According to PET-OMat-S (machine-learned potential), β-quartz SiO2 has a total energy with respect to the Ima2 structure of 5.33 meV atom⁻¹.